DFT results

Bi$_2$MnGeS$_6$ [R3] by DFT (r2SCAN) → largest magnetic moment from the spin density integrated over an atomic sphere 4.16 Bohr magnetons